Simulation summary

crystal	symmetry	theory	result
MnIr3	P63/mmc, No. 194	r²SCAN	root mean square Fermi velocity 2.33 10⁵ m/s; a-axis plasma frequency 2.74 eV; b-axis plasma energy ħω_p 2.74 eV; intraband plasma frequency for c-axis polarisation 3.75 eV
(001)-oriented ZrMoMn surface	Cmcm, No. 63	r²SCAN	E_surf 2.71 J m-2